Calculated properties

formula & symmetry & system & functional & result \\
\hline
Al2 Ir1 Rh3 W2 & I4mm & - & LDA & density of states within about 0.4 eV of the Fermi level 0.347 states/eV per atom; energy of mixing from WRh2Al and WIr2Al in the P4/mmm structure -4.362 meV/atom \\
HfCo2P2 & P-3m1 & neutral Hf vacancy, 30-atom cell & r²SCAN+rVV10 & density of states within about 0.4 eV of the Fermi level 0.649 states/eV per atom \\